Computed values

DFT-r2SCAN predicts that calcium nickel antimonide (CaNi₅Sb₃) (Cmcm, no. 63) has a nearest neighbours (Ni–Sb) of 2.44 Å, a nearest neighbours (Ni–Ni) of 2.52 Å and a nearest neighbours (Ca–Sb) of 3.26 Å.
DFT-r2SCAN gives the La-Mg-Ni compound La₂MgNi₂ (Immm, no. 71) a nearest neighbours (Ni–Ni) of 2.47 Å, a nearest neighbours (Mg–Ni) of 2.82 Å and a nearest neighbours (La–Ni) of 3.02 Å.
DFT-r2SCAN gives the Zr-Ni-Zn compound Zr₂Ni₂Zn (Immm, no. 71) a nearest neighbours (Ni–Ni) of 2.38 Å, a nearest neighbours (Ni–Zn) of 2.45 Å and a nearest neighbours (Zr–Ni) of 2.65 Å.
DFT-r2SCAN gives lithium gallium fluoride (Li₄GaF₇) (F4̄3m, no. 216) a nearest neighbours (Li–F) of 1.76 Å and a nearest neighbours (Ga–F) of 1.91 Å.
DFT-r2SCAN gives Ni2SiP (Pmmn) a nearest neighbours (Ni–P) of 2.28 Å and a nearest neighbours (Ni–Si) of 2.36 Å.
DFT-r2SCAN predicts that the Ba-Pd-Ga compound BaPd₂Ga₂ (I4/mmm, no. 139) has a nearest neighbours (Pd–Ga) of 2.56 Å and a nearest neighbours (Ba–Pd) of 3.46 Å.
DFT-r2SCAN predicts that K2Zn(SeO3)2 (R-3m) has a nearest neighbours (Se–O) of 1.70 Å, a nearest neighbours (Zn–O) of 2.15 Å and a nearest neighbours (K–O) of 2.77 Å.
DFT-r2SCAN predicts that the Ni-Pt-Cu compound Ni₄PtCu (Cmmm, no. 65) has a nearest neighbours (Ni–Ni) of 2.44 Å and a nearest neighbours (Pt–Cu) of 2.54 Å.
r²SCAN+rVV10 predicts that lanthanum indium selenide (La₅InSe₄) (I4/m, no. 87) has a nearest neighbours (La–Se) of 3.05 Å and a nearest neighbours (La–In) of 3.09 Å.
DFT-r2SCAN predicts that the Ho-Ga compound Ho₅Ga₃ (P6₃/mcm, no. 193) has a nearest neighbours (Ho–Ga) of 2.95 Å.
DFT-r2SCAN predicts that Ba₂EuCmO₆ (Fm3̄m, no. 225) has a nearest neighbours (Cm–O) of 2.15 Å, a nearest neighbours (Eu–O) of 2.23 Å and a nearest neighbours (Ba–O) of 3.10 Å.
DFT-r2SCAN predicts that NaTmP2O7 (C2) has a nearest neighbours (P–O) of 1.51 Å, a nearest neighbours (Tm–O) of 2.18 Å and a nearest neighbours (Na–O) of 2.32 Å.
r²SCAN+rVV10 predicts that lanthanum gallium selenide (LaGaSe₂) (Pm, no. 6) has a nearest neighbours (Ga–Se) of 2.47 Å and a nearest neighbours (La–Se) of 3.07 Å.
DFT-r2SCAN gives the Ca-Mg-Pt compound Ca₃Mg₄Pt₄ (Immm, no. 71) a nearest neighbours (Mg–Pt) of 2.66 Å and a nearest neighbours (Ca–Pt) of 3.02 Å.
DFT-r2SCAN predicts that barium rhodium gold sulfide (Ba₆RhAu₂S) (R3, no. 146) has a nearest neighbours (Ba–Rh) of 3.05 Å, a nearest neighbours (Ba–S) of 3.17 Å and a nearest neighbours (Ba–Au) of 3.25 Å.
r²SCAN+rVV10 gives cesium protactinium sulfide (Cs₃Pa₂S₇) (Cmmm, no. 65) a nearest neighbours (Pa–S) of 2.50 Å and a nearest neighbours (Cs–S) of 3.64 Å.
DFT-r2SCAN gives the Ca-La-Mg compound CaLaMg (P4/nmm, no. 129) a nearest neighbours (Ca–Mg) of 3.43 Å and a nearest neighbours (La–Mg) of 3.44 Å.
r²SCAN+rVV10 predicts that F5 Ge1 In1 (C2/m, no. 12) has a nearest neighbours (In–F) of 2.04 Å and a nearest neighbours (Ge–F) of 2.07 Å.
DFT-r2SCAN gives I2 O6 Ra1 (C2/c, no. 15) a nearest neighbours (I–O) of 1.81 Å and a nearest neighbours (Ra–O) of 2.84 Å.
r²SCAN+rVV10 predicts that rubidium niobium sulfide (RbNbS₃) (Cmc2₁, no. 36) has a nearest neighbours (Nb–S) of 2.21 Å and a nearest neighbours (Rb–S) of 3.46 Å.
r²SCAN+rVV10 gives C8H22I6N2Sn2 (C2/c) a nearest neighbours (N–H) of 1.03 Å, a nearest neighbours (H–C) of 1.09 Å, a nearest neighbours (H–I) of 2.62 Å and a nearest neighbours (Sn–I) of 2.91 Å.
DFT-r2SCAN gives the Sr-Mg-Au compound Sr₂MgAu (R3m, no. 160) a nearest neighbours (Mg–Au) of 2.68 Å, a nearest neighbours (Sr–Au) of 3.44 Å and a nearest neighbours (Sr–Mg) of 3.45 Å.
DFT-r2SCAN gives the Mg-In compound Mg₁₃In₁₆ (I4̄3m, no. 217) a nearest neighbours (Mg–In) of 2.98 Å.
DFT-r2SCAN gives neodymium cobalt germanide (Nd₂CoGe₂) (C2/m, no. 12) a nearest neighbours (Co–Ge) of 2.43 Å and a nearest neighbours (Nd–Ge) of 3.00 Å.